Q: What does r2SCAN+rVV10 give for a Si atom (in C3H9Si; bonded to 3 C, and to Si of the surface) of reacted SiMe3(NHSiMe3) (split into C3H9Si (on Si) and C3H10NSi (on Si)) on clean NiSi(010) surface (indexed in Pnma with b as the shortest axis) (at a coverage of 0.44/nm²) (remark: the thin slab distorts; the surface is metastable, as it has a lower form; other products may be lower)?
A: The shortest Si-C bond distance is 1.87 Å, the length of the longest silicon–carbon bond is 1.88 Å, the bond length from adsorbate Si to surface Si is 2.37 Å and the height above the topmost non-hydrogen atom of the adsorbate-free surface is 2.5 Å.